Computed values

O-covered Al3Ta(110) surface with Al termination (atomic O adlayer) (cell cross-section 1.4 nm^2) was studied in optB88-vdW//rev-vdW-DF2 (remark: not checked against measurements; the surface itself rearranges; may be far too high, as forms that rebuild the surface were set aside), where its mean energy of formation per adsorbate from O2(g) at 21.5 per nm² equals -4.37 eV.

[HfF2(OH)4]2- (solvent: water) (S = 0 state in an octahedral environment) was studied in B3LYP-D4/C-PCM with no outer waters, where its largest harmonic vibrational wave number ν̃ equals 3841 cm⁻¹.

SnO2:Si (P42/mnm, 4.17% of the Sn sublattice, [Si] = 1.1×10²¹ cm⁻³) (periodic neutral impurities, r2SCAN lattice of the undoped host, spin-orbit coupling neglected) was studied in DFT-r2SCAN (remark: not checked against measurements), where its doped-to-undoped conduction band velocity ratio at the filling level for one electron per dopant, corrected for supercell band folding equals 0.99, its spectral weight retained by the unfolded CB at the energy that one electron per dopant would fill it to equals 98 %, its fraction of conduction-band weight on silicon at the level one electron per dopant would fill to equals 0.9 % and its host CB weight on the substitution site before doping (at E_F for one electron per dopant) equals 2.2 %.

Within RPBE ΔSCF on r2SCAN+rVV10 geometries, a Cl atom (bonded to Ru of the surface; one of 3 alike) of reacted SnCl4 (split into Cl3Sn (on O and Ru) and Cl (on Ru)) on Ru(0001), with a quarter layer of O in hcp hollows (2×2) (coverage 0.99 per nm²) (remark: its lab check passed, but had no case like this; other products may be lower) is found to have a Cl 2p3/2 binding energy (referenced to the Fermi level, calibrated to one measured line) of 198.00 eV.

The reaction HF(g) → HF(surface, split or whole) on initially bare α-quartz SiO2(0001), closed by siloxane bridges, after adsorbing 1.4 HF per nm² (1.44 nm² cell) was studied in rev-vdW-DF2//r2SCAN+rVV10 (remark: not checked against measurements; a rebuilt layer, which a real surface needn't reach), where its average ΔE of reaction over the coverage range from zero to the present coverage equals -1.32 eV and its interval-averaged reaction energy (coverage from 0.7/nm² to the current coverage) equals -1.30 eV.

Within ωB97M-V//r2SCAN+rVV10, adsorbed GaCl3 on a bare β-Ga2O3 (010) surface (coverage 0.73 per nm², reacted: split into GaCl2 (on Ga and O) and Cl (on Ga), 1 Ga-Cl bond opened) (remark: not checked against measurements; counts from the monomer, though the vapour can be largely dimers; the surface is metastable, as it has a lower form; other products may be lower) is found to have an E_ads for reactive adsorption from the gas phase (negative if exothermic) of -3.94 eV.

the gas-phase dissociative ionization e⁻ + Se(OH)(OMe) → Se(OMe) + OH⁺ + 2 e⁻ was studied in ωB97M-V//ωB97X-D3(BJ) (remark: not checked against measurements), where its thermochemical reaction threshold ΔE(0 K) equals 15.82 eV.

Within transition-state theory on rev-vdW-DF2//r2SCAN+rVV10, the reaction AsH3(g) → AsH2* + H* (dissociative adsorption) at the two atoms of one dimer (bare Si and bare Si) on clean Si(001)-2x1, one subsurface Sn just under the site (periodic surface cell, 2.36 nm²) (remark: r2SCAN+rVV10 missed its lab check on barriers; the adsorbed state is at another site) is found to have a common logarithm of the rate constant in s⁻¹ for the adsorbed reactant to cross the barrier at 400 °C of 8.4, a common logarithm of the rate constant in s⁻¹ for the adsorbed reactant to cross the barrier at 600 °C of 9.4, a common logarithm of the rate constant in s⁻¹ for the adsorbed reactant to cross the barrier at 800 °C of 10.0 and a common logarithm of the rate constant in s⁻¹ for the adsorbed reactant to cross the barrier at 1000 °C of 10.4.

S at the coincidence interface of Ir(111) with Ti-terminated TiN(111) (one solute atom per 1.02 nm², matched at 16:13 surface cells, rotated by 13.9°, TiN strained by 0.8% and 0.8%) was studied in RPBE (remark: not checked against measurements; an idealized interface, with no sites tried inside the TiN), where its E_seg at the most favorable segregation site, relative to a substitutional site in bulk Ir (negative if bound) equals -0.93 eV.

the aqueous cleavage of the Sn-O bond of Sn(CH3)(OH)2-OSn(OH)2CH3 (a cluster model of a tin-oxo resist) by Cl⁻ (1 M etchant, 3 more waters treated explicitly, bond from the metal to the incoming group forms first) was studied in ωB97M-V/SMD//B3LYP-D4 (remark: this method missed its lab check; in ωB97M-V/SMD it lies below a neighboring minimum, so is no barrier from that side; includes the metal's uptake of water; the metal may hold too few waters; forms with a further bridge, which can be much lower, were left out), where its G(TS1) − G(separated reactants) for Sn–Cl formation at 25 °C equals 4.8 kJ mol⁻¹.

Within DFT (LDA), polar Pca2₁ Hf0.5Zr0.5O2 containing Ca on 3.12% of cation sites together with compensating O-site vacancies on 1.56% of O sites (zero external stress, single Zr16Hf15CaO63 SQS cell, lowest-lying free (unconstrained) switching path found, 32-f.u. cell) (remark: not checked against measurements) is found to have a ferroelectric switching barrier of 35.8 meV per formula unit.

the gas-phase dissociative electron attachment e⁻ + SiF3(StBu) → SiF2(StBu) + F⁻ was studied in ωB97M-V//ωB97X-D3(BJ) (remark: not checked against measurements), where its thermochemical reaction threshold ΔE(0 K) equals 3.56 eV.

Within r2SCAN ΔSCF on r2SCAN+rVV10 geometries, a Si atom (in SiH2; bonded to 2 H, and to 2 O of the surface) of reacted SiH2Cl2 (split into SiH2 (on O) and 2 × Cl (on Zr)) on hydroxylated monoclinic ZrO2(-111), with 4.5 bridging OH per nm² (coverage 0.75 per nm²) (remark: its lab check passed, but had no case like this; other products may be lower) is found to have a Si 2p3/2 binding energy (referenced to the vacuum level of the adsorbate-free surface, calibrated to one measured line) of 106.33 eV.

Within ωB97M-V without VV10//ωB97X-D3(BJ), gaseous InCl3(OH2) (name: aquatrichloroindium) is found to have a dipole moment μ of 4.11 D.

Within rev-vdW-DF2, the surface reaction Al(C2H5)3* + RuCl2(CO)3* ⟶ Al(C2H5)3Cl* + RuCl(CO)3* on the Al-terminated RuAl(100) slab (remark: this method puts whole depositions too far uphill; a pose with a barely broken bond is lower) is found to have an energy change of the surface reaction, each species adsorbed on its own of -0.43 eV.

Within r2SCAN-D4//ωB97X-D3(BJ), the gas-phase dissociative ionization e⁻ + BMe(OtBu) → B(OtBu)⁺ (as loosely held pieces) + CH3 + 2 e⁻ (remark: not checked against measurements) is found to have a thermochemical reaction threshold ΔE(0 K) of 10.29 eV.